Computed values

Compound & Symmetry & Theory & Remark & Result \\
\hline
CsRbSc$_{4}$Hf$_{6}$N$_{12}$ & P2/m, no. 10 & r²SCAN & - & formation energy with respect to competing phases 25 meV atom⁻¹; density of states at the Fermi energy 0.13 per eV per atom \\
Tl$_{2}$Sc$_{4}$O$_{7}$ & C2/m, no. 12 & r²SCAN+rVV10 & with spin-orbit coupling & formation energy with respect to competing phases 86 meV atom⁻¹ \\
Y$_{2}$PbSnGe$_{2}$ & Pmmn, no. 59 & r²SCAN & - & formation energy with respect to competing phases 66 meV atom⁻¹; density of states at the Fermi energy 0.45 per eV per atom \\
Rh5AgSn2 & I41/amd & r²SCAN & - & formation energy with respect to competing phases 49 meV atom⁻¹; density of states at the Fermi energy 0.59 per eV per atom \\
Na$_{6}$LiAl$_{3}$Ge$_{2}$O$_{12}$ & Pc, no. 7 & r²SCAN & - & formation energy with respect to competing phases 31 meV atom⁻¹; crystal binding energy relative to isolated atoms 4.90 eV/atom \\
Hf$_{6}$Ge$_{7}$Se$_{7}$ & P4/nmm, no. 129 & r²SCAN+rVV10 & - & formation energy with respect to competing phases 71 meV atom⁻¹ \\
CuHgCdTe$_{3}$ & C2/m, no. 12 & r²SCAN+rVV10 & - & formation energy with respect to competing phases 101 meV atom⁻¹; density of states at the Fermi energy 0.41 per eV per atom \\
Pa$_{3}$Si & Pm$\bar{3}$m, no. 221 & r²SCAN & with spin-orbit coupling & formation energy with respect to competing phases 41 meV atom⁻¹ \\
Sr$_{3}$Y$_{8}$CuF$_{32}$ & P1, no. 1 & r²SCAN0 & - & formation energy with respect to competing phases 55 meV atom⁻¹ \\
AgCuMgSiTe4 & Pc & r²SCAN+rVV10 & - & formation energy with respect to competing phases 36 meV atom⁻¹; crystal binding energy relative to isolated atoms 3.29 eV/atom \\
BaCd$_{4}$Al$_{12}$Se$_{9}$S$_{12}$ & Cmm2, no. 35 & r²SCAN+rVV10 & - & formation energy with respect to competing phases 48 meV atom⁻¹ \\
Na3LiMg2Zn2F12 & I41/acd & r²SCAN & - & formation energy with respect to competing phases 56 meV atom⁻¹ \\
Ti2BiAs & P63/mmc & r²SCAN & with spin-orbit coupling & formation energy with respect to competing phases 32 meV atom⁻¹ \\
BeAl$_{2}$SiO$_{6}$ & Pna2$_{1}$, no. 33 & r²SCAN & - & formation energy with respect to competing phases 49 meV atom⁻¹ \\
BiSb2AsO6 & P-1 & r²SCAN & - & formation energy with respect to competing phases 26 meV atom⁻¹ \\
AgBeGaTe$_{3}$ & Cc, no. 9 & r²SCAN+rVV10 & - & formation energy with respect to competing phases 22 meV atom⁻¹; crystal binding energy relative to isolated atoms 3.27 eV/atom \\
Li6Be2O5 & P-1 & r²SCAN & - & formation energy with respect to competing phases 16 meV atom⁻¹ \\
Y$_{4}$Bi$_{4}$AuRhSn$_{6}$O$_{28}$ & P1, no. 1 & r²SCANh & with spin-orbit coupling & formation energy with respect to competing phases 52 meV atom⁻¹ \\
Be4ThN4 & Cmmm & r²SCAN & - & formation energy with respect to competing phases 47 meV atom⁻¹ \\
ScGe$_{2}$VSe$_{6}$ & F222, no. 22 & r²SCAN+rVV10 & - & formation energy with respect to competing phases 82 meV atom⁻¹; density of states at the Fermi energy 0.24 per eV per atom \\
Mg$_{6}$Ti$_{9}$N$_{16}$ & P2/m, no. 10 & r²SCAN & - & formation energy with respect to competing phases 25 meV atom⁻¹ \\
Sr3Ag2As3 & Cmcm & r²SCAN & - & formation energy with respect to competing phases 50 meV atom⁻¹; density of states at the Fermi energy 0.31 per eV per atom \\
Ca$_{23}$InPaW$_{7}$O$_{48}$ & P$\bar{1}$, no. 2 & r²SCANh & - & formation energy with respect to competing phases 20 meV atom⁻¹ \\
tungsten silicide (WSi$_{2}$) & C2/c, no. 15 & r²SCAN & with spin-orbit coupling & formation energy with respect to competing phases 51 meV atom⁻¹ \\
nickel(II) metavanadate (NiV$_{2}$O$_{6}$) & Pmc2$_{1}$, no. 26 & r²SCAN+U & - & formation energy with respect to competing phases 22 meV atom⁻¹ \\
CaHgSn$_{2}$P$_{2}$ & P$\bar{3}$m1, no. 164 & r²SCAN+rVV10 & with spin-orbit coupling & formation energy with respect to competing phases 42 meV atom⁻¹ \\
RbKPbSnBr2Cl4 & P-1 & r²SCAN+rVV10 & - & formation energy with respect to competing phases 42 meV atom⁻¹ \\
Sn(PO4)(OH)·H2O & P-1 & r²SCAN & - & formation energy with respect to competing phases 24 meV atom⁻¹ \\
Mn$_{2}$Ni$_{4}$InGa & P4/mmm, no. 123 & r²SCAN & - & formation energy with respect to competing phases 23 meV atom⁻¹; density of states at the Fermi energy 0.41 per eV per atom \\
Ba$_{20}$Ca$_{20}$Mg$_{18}$Al$_{3}$P$_{39}$ & Cm, no. 8 & LAK & - & formation energy with respect to competing phases 24 meV atom⁻¹ \\
La$_{3}$Cu$_{5}$ & Cmcm, no. 63 & r²SCAN & - & formation energy with respect to competing phases 5 meV atom⁻¹; density of states at the Fermi energy 0.61 per eV per atom \\
BaIn2Te4 & Cccm & r²SCAN+rVV10 & - & formation energy with respect to competing phases 21 meV atom⁻¹ \\